formula & symmetry & case & theory & remark & surface energy σ [J m⁻²] \\
\hline
Pt$_{5}$P$_{2}$ (001) & C2/c, no. 15 & slab thickness = 3.7 Å & HSE06 hybrid DFT & doubtful: it includes the strain energy of another functional's geometry & 1.43 \\